First-principles data

formula  space group  system  theory  remark  result  expt.
LiGaMo₂O₈ (lithium gallium molybdenum oxide)  P1̄  -  PBEsol  -  theoretical band gap 3.40 eV  -
ordered Sn₀.₂₅Ge₀.₅Si₀.₂₅O₂  P3  -  HSE06@PBE  -  theoretical smallest direct gap 4.813 eV  -
ordered CuIn₀.₅Al₀.₅O₂  C2/m  -  PBE  -  volume 12.4 Å³/atom  -
ZnO (zinc oxide)  F4̄3m  -1% biaxial strain in the (111) plane  PET-OMat-S (machine-learned potential)  -  lowest optical phonon at the zone centre (negative if imaginary) 369.6 cm⁻¹  -
CsCl-type CoAl  -  -  PBE  -  volume 11.6 Å³/atom  -
wurtzite AlN  -  -  revPBE+D3(BJ)  -  shear modulus (Hill average) 126.1 GPa; Young's modulus (Hill average) 313.8 GPa; elastic constant C11 392.9 GPa; elastic constant C12 137.9 GPa; elastic constant C13 104.3 GPa  shear modulus 128 GPa (isotropic average), Young's modulus 310 GPa (ceramic, 99.8% purity), C11 410 GPa, C12 148.5 GPa (single crystal, ultrasonic pulse-echo), C13 100 GPa (wurtzite, 300 K)
Y₃CCl₅  P6̄2m  -  AM05  doubtful  hole mass (harmonic mean over directions) 0.538 m_e  -
InGaAlP3  P3m1  -  PBEsol  without LO-TO splitting  highest zone-center phonon 430 cm-1  -
Cr3Si-type Nb₃Pt  -  -2% uniaxial strain along [110]  PBEsol  -  density of states within about 0.2 eV of the Fermi level 1.186 states/eV per atom; energy relative to the unstrained cell 4.742 meV/atom; uniaxial stress, positive in tension -4.391 GPa  -
ordered Hf₀.₅Zr₀.₅SiO₄  I4̄  -  HSE06  -  theoretical band gap 6.05 eV  -
Sn₃Mo₃C₄Ge₂  P3m1  -  LDA  doubtful: it includes the strain energy of another functional's geometry  formation energy 0.57 eV/atom  -
RuSi (ruthenium silicide)  P6₃/mmc  -  PBEsol  doubtful: it includes the strain energy of another functional's geometry  energy relative to the P213 structure 269.3 meV/atom  -
ordered Cd₀.₈₇₅Hg₀.₁₂₅Se  P3m1  -  PET-OMat-S (machine-learned potential)  -  shear modulus (Hill average) 15.66 GPa; Young's modulus (Hill average) 42.04 GPa; elastic constant C11 66.71 GPa; elastic constant C12 36.78 GPa; elastic constant C13 29.76 GPa; elastic constant C33 73.78 GPa  -
ordered Zr₀.₂₅Ti₀.₇₅Si  Pm  +3% biaxial strain in the (100) plane, other dimensions held  PBEsol  -  density of states within about 0.4 eV of the Fermi level 0.431 states/eV per atom; energy relative to the unstrained cell 28.76 meV/atom; mean in-plane stress, positive in tension 9.626 GPa  -
InLi₃Se₂ (indium lithium selenide)  Cmme  -  SCAN  doubtful: it includes the strain energy of another functional's geometry  formation energy -0.77 eV/atom  -
intermetallic LaNiAl₃  I4mm  -  PET-OMat-S (machine-learned potential)  -  formation energy -0.56 eV/atom  -
Al₃B₅As₈  Pm  -  LDA  -  formation energy 0.11 eV/atom  -
intermetallic Au₂AgSn  P6̄m2  -  PBEsol  -  formation energy -0.01 eV/atom  -
CaCdAsBr  Pmm2  at 2 GPa  PET-OMAD-S (machine-learned potential)  -  volume 24.0 Å³/atom  -
InNa2AgO2  I4mm  -  PBEsol  doubtful  shear modulus (Hill average) 13.00 GPa; Young's modulus (Hill average) 35.20 GPa; elastic constant C11 79.34 GPa; elastic constant C12 14.76 GPa; elastic constant C13 27.20 GPa; elastic constant C33 64.96 GPa  -
Ge₂BiSb₃Te₈  R3m  +0.75% biaxial strain in the (0001) plane  rev-vdW-DF2  -  volume 31.7 Å³/atom  -
ordered Zr₀.₅Hf₀.₅O₂  I4̄m2  -  PBEsol  -  volume 14.1 Å³/atom  -
YSc4N5  I4/mmm  -  r2SCAN  -  formation energy -2.10 eV/atom  -
scheelite SrWO₄  -  at 10 GPa  PBEsol  -  volume 12.9 Å³/atom  -